Ge(100) 2×1 with both atoms of every dimer bearing one F, etch step (*Ge)2(*GeF)GeF + F(g) → (*Ge)(*GeF)GeF2 + *Ge• (F• breaking the Ge-Ge back bond), 1.28 nm² cell by r2SCAN+rVV10 (remark: a structure isn't fully relaxed; its electronic state is in doubt) → d_Ge-F (new bond, product) 1.73 Å